DFT results

tetragonal Mg4ZnS5 (magnesium zinc sulfide) (I4/m) was studied in r2SCAN meta-GGA, where its magnetic moment per atom equals 0.00 μB per atom.
Within DFT (PBEsol), hexagonal Hf3Sn2B3 (hafnium tin boride) (P-6m2) is found to have a magnetic moment per atom of 0.00 μB per atom.
CsRbSc6Hf4N12 (P2/m) was studied in DFT (PBEsol), where its V/N equals 12.8 Å^3/atom.
trigonal ScGaS3 (scandium gallium sulfide) (P3c1) was studied in r²SCAN+rVV10, where its calculated band gap equals 1.67 eV.
cubic Ir-Ga compound IrGa2 (Fm-3m) was studied in r2SCAN meta-GGA, where its calculated density equals 10.85 g/cm^3, its energy relative to competing phases equals 71 meV atom⁻¹, its E_coh per atom equals 4.70 eV atom⁻¹ and its density of states at the Fermi level equals 0.41 per eV per atom.
Within HSE06 hybrid DFT, monoclinic RbInSb (rubidium indium antimonide) (C2/m) is found to have a calculated band gap of 0.44 eV.
rhombohedral NiSn(BO3)2 (R-3) was studied in r2SCAN meta-GGA, where its calculated density equals 5.19 g/cm^3, its energy relative to competing phases equals -26 meV atom⁻¹ and its E_coh per atom equals 5.84 eV atom⁻¹.
tetragonal Pb2MnO4 (lead manganese oxide) (P4_2/mbc) was studied in r²SCAN+U, where its Wulff-averaged surface energy equals 0.44 J/m², its relative area of the most exposed facet family in the Wulff construction equals 38 %, its equilibrium crystal shape (ECS) flatness equals 1, its crystal elongation from the Wulff construction equals 2.03, its ECS sphericity equals 0.89 and its E_form (5 nm NP) equals -1.501 eV atom⁻¹.
Within r²SCAN+rVV10, a (10-2) slab of monoclinic Sc6Cu2O (scandium copper oxide) (P2_1/c) is found to have a surface formation energy of 1.84 J/m².
Within RPBE, a (001)-oriented orthorhombic Co-Ni compound CoNi2 surface (Cmcm) is found to have an O adsorption energy (RPBE) of 0.17 eV.
Within r²SCAN+rVV10, tetragonal Cu3FeS4 (copper iron sulfide) (I-42m) is found to have a magnetic moment per atom of 0.38 μB per atom.
orthorhombic SiC2 (Pna2_1) was studied in r²SCAN, averaged at 300 K, over all directions, where its average hole effective mass equals 0.52 mₑ.
Within r2SCAN meta-GGA, rhombohedral YGaSe2 (yttrium gallium selenide) (R-3m) is found to have an electronic part of the relative permittivity at the r²SCAN level of 8.65.
monoclinic Ga20Nb4SiO40 (C2/m) was studied in HSE06 hybrid DFT, where its calculated band gap equals 1.90 eV.
Within HSE06 hybrid DFT, triclinic Cs3Ga2(NH3)(NH2)F8 (P1) is found to have a magnetic moment per atom of 0.00 μB per atom.
Within r2SCAN meta-GGA, cubic Co4GeSi7 (Fd-3m) is found to have a shear modulus of 75 GPa and a Young modulus of 198 GPa.
hexagonal V2Ni3Si (vanadium nickel silicide) (P6_3/mmc) was studied in r2SCAN meta-GGA, where its calculated density equals 7.26 g/cm^3, its E_coh per atom equals 5.09 eV atom⁻¹ and its density of states at the Fermi level equals 0.459 per eV per atom.
monoclinic Ti12Ta12CuC12 (titanium tantalum copper carbide) (Pm) (no spin) was studied in r2SCAN meta-GGA, where its V/N equals 13.5 Å^3/atom.
Within r²SCAN+U, orthorhombic Ba3Ni2PtO9 (barium nickel platinum oxide) (Pnma) is found to have a compression modulus of 83 GPa.
The (110) surface of MgAl2Te3Se (Aem2) was studied in r²SCAN+rVV10 (remark: perhaps lowered by a distortion), where its surface formation energy equals 0.52 J/m².
Within HSE06 hybrid DFT, orthorhombic BaLu2O4 (barium lutetium oxide) (Cmcm) is found to have a calculated min. direct gap of 4.43 eV and a calculated energy gap including spin-orbit interaction of 4.36 eV.
Within HSE06 hybrid DFT, monoclinic Li4MgO3 (lithium magnesium oxide) (P2/c) is found to have a calculated band gap of 6.06 eV.
Within HSE06 hybrid DFT, orthorhombic Sc3InO6 (scandium indium oxide) (Pcca) is found to have a V/N of 12.2 Å^3/atom.
A V_Si^0 center in 51R-SiC was studied in r2SCAN meta-GGA, where its net moment change per monovacancy (ΔM_vac) equals 0.00 Bohr magnetons.